transition-state theory on r²SCAN+rVV10 run on uncovered Cu(111) surface, reaction MoF6 → MoF5* + F* (dissociative adsorption), surface cell area 0.88 nm² (remark: this method missed its lab check on barriers; a higher saddle may lie on the way; its electronic state is in doubt; the path was followed in a higher electronic state) finished: log10[k(100 °C)/s⁻¹], starting from the adsorbed state = 0.2, log10[k(200 °C)/s⁻¹], starting from the adsorbed state = 2.7, log10[k(300 °C)/s⁻¹], starting from the adsorbed state = 4.4, log10[k(400 °C)/s⁻¹], starting from the adsorbed state = 5.5
a mean-field microkinetic model on optB88-vdW//rev-vdW-DF2 (worse than guessing on published processes) run on thermal ALD of MoSi2 on Mo/Si-terminated tetragonal MoSi2(110) from Mo(CO)6, then Si3H8, doses: 10 Pa for 2 s then 100 Pa for 10 s, with 5 s purges (remark: this model missed its lab check; growth from the precursor alone may be false; the model has no sink for the precursor's carbon, so any that stays limits growth; unlimited, CVD-like growth from an endless supply of gas, with solid C favoured; the precursor alone deposits more if its residues can form a compound; not yet steady) finished: net per-cycle Mo growth at 300 °C = 5.4 atoms/nm², net per-cycle Si growth at 300 °C = 11 atoms/nm²
PBE0-D3(BJ)/SMD//B3LYP-D4 with no outer waters run on aqueous conversion of [Ca(C2H7O7P2)(H2O)5]⁺ (distorted pentagonal bipyramidal, singlet, ligand bound by 2 phosphoryl O, protonated at alcohol O and phosphoryl O ×3) to [Ca(C2H7O7P2)(H2O)4]⁺ (octahedral, singlet, ligand bound by 2 phosphoryl O, protonated at alcohol O and phosphoryl O ×3), balanced by liquid water; ligand, in any protonation state: 1-hydroxyethane-1,1-diphosphonate (remark: not checked against measurements) finished: standard Gibbs energy change (ΔG°, 25 °C) = 3.1 kJ/mol
binary-encounter-Bethe (BEB) theory on G0W0 levels//ωB97X-D3(BJ) run on gaseous ReH2, name: rhenium dihydride (remark: not checked against measurements; a ground state's spin is unsure) finished: 10 eV total electron ionisation (EI) cross-section = 0.127 Å², 12 eV total electron ionisation (EI) cross-section = 0.765 Å², 15 eV total electron ionisation (EI) cross-section = 2.16 Å², 20 eV total electron ionisation (EI) cross-section = 4.04 Å², 30 eV total electron ionisation (EI) cross-section = 6.07 Å², 50 eV total electron ionisation (EI) cross-section = 7.22 Å²
HSE06 run on rutile TiO2 [P42/mnm], Ti-site Pd, charge -2, spin 1, about D2h symmetry, nucleus: Ti with 6 O at 1.86 to 2.03 Å, 3.53 Å from the atom with the most spin, mean of 4 alike (remark: hardly checked against measurements for such a metal; the orbital term is left out, and may be large) finished: axial component of the ⁴⁷Ti hyperfine tensor, (A∥ − a_iso)/2 = 0.25 MHz
r²SCAN-D4/SMD//B3LYP-D4 run on wet-etch step in which HF and H3O⁺ in water jointly break the In-N bond of the InN cluster model In(NH2)2(NH3)-NHIn(NH2)2(NH3), with 3 extra waters treated explicitly, 1 mol L⁻¹ preassembled etchant, metal first coordinates the incoming group (remark: this method missed its lab check; the change with temperature is unreliable; the metal has fewer neighbors than in many solids, so may react far more easily than its film; the metal may hold too few waters; ωB97M-V's barriers on metals are below measured ones; forms with a further bridge, which can be much lower, were left out) finished: log10 of the Eyring rate constant per bond (s⁻¹) at 80 °C and 1 M preassociated etchant = 0.4
r²SCAN+rVV10 run on gallium-doped ZrO2 in the polar Pca2_1 phase, Ga on 6.25% of cation sites with compensating V_O on 1.56% of O sites, lattice-matched to the polar phase's (111) plane under -1% biaxial strain, own minimum-energy orientation, cation disorder from a single Zr30Ga2O63 SQS (remark: the best-oriented polar phase is strongly distorted) finished: mean Ga charge state from Bader partitioning, positive for electron loss = 2.00 e, mean Zr charge state from Bader partitioning, positive for electron loss = 2.69 e, mean O charge state from Bader partitioning, positive for electron loss = -1.34 e
rev-vdW-DF2//r²SCAN+rVV10 run on α-quartz SiO2(10-10) with 7.6 vicinal silanols per nm², after adsorbing 0.8 HF per nm², 1.31 nm² cell finished: modification-induced vacuum level shift, measured against the potential deep inside the slab = 0.00 eV